Simulation summary

compound, symmetry, method, average distance from the Mg site to its first coordination shell [Å]
ordered Sr0.5Ca0.5Mg2Bi2, P2/m, PBEsol, 3.054